{"compound": "YFe2Ga2C", "space_group": "P4/mmm", "system": "+1.5% biaxial strain in the (001) plane", "method": "hybrid DFT (HSE06)", "calculated E_gap [eV]": 0.00}
{"compound": "In6N3PAs2", "space_group": "P31m", "system": "under an applied pressure of 2 GPa", "method": "OFR2", "calculated E_gap [eV]": 0.00}
{"compound": "TiNiGe", "space_group": "Pnma", "system": "+0.75% biaxial strain in the (001) plane", "method": "DFT (r2SCAN)", "calculated E_gap [eV]": 0.00}
{"compound": "MoPd5", "space_group": "Cmmm", "method": "PBEsol+SOC", "calculated E_gap [eV]": 0.00}
{"compound": "LuZrN2", "space_group": "R-3m", "method": "MS0", "calculated E_gap [eV]": 0.00}
{"compound": "Cs2SiGeH6", "space_group": "Pm", "system": "fixed Rb2SiGeH6 cell", "method": "r2SCANh+SOC", "calculated E_gap [eV]": 2.64}
{"compound": "AlB2-type MgB2", "system": "under +4.5% shear between [1-100] and [11-20]", "lab value": "unstrained MgB2 (P6/mmm): band gap = 0 eV (a metal, no gap)", "method": "DFT (LDA)", "calculated E_gap [eV]": 0.00}
{"compound": "Ga3TeSe2", "space_group": "Cm", "system": "-1% biaxial strain in the (001) plane", "method": "r2SCAN+D3(BJ)", "calculated E_gap [eV]": 1.17}
{"compound": "ScNi2P2", "space_group": "P-3m1", "method": "DFT-PBEsol", "calculated E_gap [eV]": 0.00}
{"compound": "SnO", "space_group": "Pca2_1", "lab value": "SnO (P4/nmm): band gap = 0.7 eV (indirect, approximate)", "method": "hybrid DFT (HSE06)", "calculated E_gap [eV]": 2.26}
{"compound": "chalcopyrite CuGaSe2", "system": "under an applied pressure of 1 GPa", "lab value": "CuGaSe2 (chalcopyrite, I-42d) at ambient pressure: band gap = 1.68 eV (300 K)", "method": "r2SCAN0", "calculated E_gap [eV]": 2.31}
{"compound": "In2Ga3NAs4", "space_group": "R3m", "system": "+3% (0001) biaxial strain", "method": "hybrid DFT (HSE06)", "calculated E_gap [eV]": 0.00}